DFT results

* Gd₃Rb₂TlS₆ (gadolinium rubidium thallium sulfide) (space group C2/m): LDA+U (remark: doubtful: it includes the strain energy of another functional's geometry) E_mix (ref. GdTlS₂ and GdRbS₂, both R3̄m) -3.510 meV/atom